DFT results

Formula	Case	Functional	Remark	log rate (base 10, s⁻¹ per free site) with the gas at 1 Torr as the initial state, at 100 °C	log rate (base 10, s⁻¹ per free site) with the gas at 1 Torr as the initial state, at 200 °C	log rate (base 10, s⁻¹ per free site) with the gas at 1 Torr as the initial state, at 300 °C	log rate (base 10, s⁻¹ per free site) with the gas at 1 Torr as the initial state, at 400 °C
silanol-terminated SiO2(101) in the α-cristobalite structure, α_OH = 4.9 OH/nm² (single silanols only)	reaction O-TaCl4* + Si2H6 → O-TaHCl3* + SiH2(SiH3)Cl (ligand swap with a co-reactant; following O-H* + TaCl5 → O-TaCl4* + HCl; the grafted Ta is bonded to one O and one OH of the surface), A = 1.63 nm² per surface cell	transition-state theory on RPBE//r2SCAN+rVV10	not checked against measurements	-12.7	-9.7	-7.6	-6.2